Calculated properties

## ZnSiCl6 (R-3)
GW (G0W0@r2SCAN) results
calculated band gap: 4.6 eV